{"compound": "4H-SiC", "system": "Mg–P complex (Mg_Si–P_C), on the quasi-cubic site of C and the quasi-cubic site of Si, net spin 1 μB at charge 0 and 0 μB at charge -1", "method": "DD-r²SCAN", "(0/1-) charge transition level above the VBM [eV]": 1.03, "(0/1-) charge transition level below the CBM [eV]": 2.48}